Computed values

At the HSE06 level, Au on a lattice site in diamond-cubic Ge (at the experimental lattice constants, 0 charge state, spin-1/2, near-Cs symmetry) (remark: sensitive to the k-mesh) shows a combined contribution of all gold atoms to the net spin magnetisation of 0.15 electrons and a combined contribution of all germanium atoms to the net spin magnetisation of 0.85 electrons.
According to DD-PBE0 on HSE06 geometries, Au on Si's site next to interstitial Cr in diamond cubic Si (space group Fd-3m) (charge +1, spin 1, about C3v symmetry) (remark: may be spin-contaminated) has a combined contribution of all gold atoms to the net spin magnetisation of -0.26 electrons, a combined contribution of all chromium atoms to the net spin magnetisation of 3.25 electrons and a combined contribution of all silicon atoms to the net spin magnetisation of -0.99 electrons.
At the PBEsol on HSE06 geometries level, Au on the Ga site in monoclinic InGaZnO$_{4}$ (space group P2/m, monoclinic) (Ga/Zn row ordering, q = -1, S = 1/2, near-Cs symmetry) shows a combined contribution of all gold atoms to the net spin magnetisation of 0.46 electrons, a combined contribution of all gallium atoms to the net spin magnetisation of 0.01 electrons, a combined contribution of all indium atoms to the net spin magnetisation of 0.00 electrons, a combined contribution of all oxygen atoms to the net spin magnetisation of 0.53 electrons and a combined contribution of all zinc atoms to the net spin magnetisation of 0.01 electrons.